Simulation summary

* δ-MgB2H8, (100) in-plane biaxial strain of -0.5%: MACE-MPA-0 (machine-learned potential) atomic volume 9.0 A^3/atom
* ordered Zn0.5Cd0.5Se0.5Te0.5 (P3m1), +2% (11-20) biaxial strain, out-of-plane dimension fixed: Stillinger-Weber (force field) energy relative to the unstrained structure 8.768 meV per atom, mean in-plane stress σ_∥ (positive = tensile) 2.423 GPa
* Ba2ZrPbO6 (P4/mmm): HSE06 hybrid DFT calculated direct gap E_g,dir 2.167 eV
* Pb2ZrSnO6 (Amm2): DFT (PBE) harmonic mean of the directional hole effective masses 0.611 mₑ
* WMoSe4, sheet: WC conduction band minimum below the vacuum level 3.69 eV
* Rh2O3(II)-type indium oxide, (001) in-plane biaxial strain of +1.5%: DFT-LDA (remark: doubtful) harmonic mean of the directional hole effective masses 2.441 mₑ
* ordered In0.5Ga0.25Al0.25Sb (P-4m2): PBE0@PBE calculated bandgap 1.42 eV
* ordered MgSe0.8Te0.2 (I-4m2): PET-OMat-S+D3(BJ) (machine-learned potential) G_VRH 13.62 GPa, isotropic Young's modulus in the Voigt–Reuss–Hill (VRH) scheme 37.22 GPa, C11 69.54 GPa, C12 29.46 GPa, C13 40.94 GPa, C33 54.78 GPa
* ZrRuN2 (R-3m): r2SCAN meta-GGA calculated bandgap 0.74 eV
* Ta3Zr2CrN6 (P3m1): DFT (PBEsol) mean density of states in a window of roughly ±0.4 eV centred on E_F 0.437 states/eV per atom, spin polarisation of the electronic states near the Fermi level 11.09 %, maximum site-projected spin moment 2.248 Bohr magnetons
* ordered PbS0.75Se0.25 (Cmmm): DFT (PBE) length of lattice vector a 8.574 Å, lattice parameter b 12.12 Å, c 4.286 Å, density ρ 7.483 g/cm^3, mean nearest-neighbour (NN) spacing 3.012 Å, smallest first-neighbour distance of selenium 3.067 Å
* In2AlAs2Sb (Imm2), -2% uniaxial strain along [001]: DFT (PBEsol) first-shell Sb bond distance (max.) 2.768 Å, average transverse strain 0.697 %